Calculated properties

formula, symmetry, system, functional, result
BeCdH₂F₂, "Cmmm, No. 65", -, PBE+D3(BJ), theoretical lowest direct bandgap 3.246 eV
BVO₄, "Cmmm, No. 65", 15 GPa, DFT (PBEsol), atomic volume 7.5 Å3/atom